DFT results

[PBE] orthorhombic VTa₂CN₂ (Amm2), (010)-oriented surface, slab thickness = 13.6 Å: vacuum work function = 4.26 eV
[r²SCAN+rVV10] 2H-lead diiodide, neutral Cu interstitial, in-plane strain: -3% biaxial, plane: (0001), cell size: 27 atoms, μ_Pb at the Pb-rich limit (remark: doubtful: it includes the strain energy of another functional's geometry): ΔEf = 1.95 eV
[PBEsol] triclinic Ta₂ScYO₈ (P1) (remark: doubtful): harmonic mean of the directional hole effective masses = 2.843 m₀
[PBEsol] YGaO3 (C2/m), (001) surface, 12.0 Å film: mean nearest-neighbor separation = 1.912 angstrom, slab thickness between the outermost nuclei = 10.79 angstrom, shortest nearest-neighbor distance = 1.799 angstrom
[PBE+D3(BJ)] trigonal ordered Hf₀.₅Zr₀.₅Se₂ (P3̄m1), neutral Se vacancy (next to 3 Hf), periodic cell with 24 atoms (remark: doubtful: the moment doesn't fit the electron count, so bands are partly filled on this k-mesh): total magnetic moment per cell = 1.149 Bohr magnetons, maximum local spin moment = 0.166 Bohr magnetons
[PET-OMat-S (machine-learned potential)] monoclinic ZrCS (C2/m): formation energy from the elements = -0.58 eV atom⁻¹
[r²SCAN] CaCl2 (Fm-3m), Te substituting for Cl, 1 in 32: total magnetic moment per cell = 0.997 Bohr magnetons, maximum local spin moment = 0.399 Bohr magnetons
[PBEsol] cubic scandium mononitride, (110)-oriented surface, slab thickness = 11.1 Å: surface energy per unit area = 2.96 J/m2
[PET-OMat-S (machine-learned potential)] monoclinic Cr₂Ti₃N₅ (C2/m): arithmetic mean of the Voigt and Reuss shear moduli = 115.0 GPa, Hill-averaged Young's modulus = 294.9 GPa, νH = 0.282, longitudinal sound velocity vl (polycrystalline) = 8.152 km/s, polycrystalline transverse sound velocity = 4.489 km/s, Debye temperature from elastic constants = 709.8 K
[r²SCAN+rVV10] orthorhombic perovskite strontium zirconium oxide (Pnma), (001)-oriented surface, slab thickness = 8.6 Å: ionization potential (IP) = 6.07 eV
[PBE] hcp K (P63/mmc), (0001) surface, 7.8 Å film: density of electronic states g(E) within roughly 0.2 eV on either side of the Fermi level = 0.768 states/eV per atom
[PBE] trigonal Ga₃Pt₂ (P3̄m1), (0001)-oriented surface, slab thickness = 5.3 Å (remark: doubtful): density of electronic states g(E) within roughly 0.2 eV on either side of the Fermi level = 0.288 states/eV per atom